HfTiVN3 (space group I4mm), +1.2% biaxial strain in the (001) plane by PBEsol -> calculated E_g 0.00 eV
Pb4C3Ge (space group P-43m, cubic) by PBE+D3(BJ) (remark: without LO-TO splitting) -> top zone-centre optical mode 446 cm-1
AlFeCo2 (space group Fm-3m, cubic) by PBE (remark: doubtful) -> N(E) within ~0.2 eV of E_F 0.254 states/eV per atom, spin polarization near the Fermi level 68.59 %
Ni2Co2GeSi3 (space group Pm, monoclinic), +2.4% biaxial strain in the (001) plane, other dimensions held by GFN1-xTB (tight binding) -> strain energy per atom 13.84 meV/atom, mean in-plane stress (negative in compression) 6.267 GPa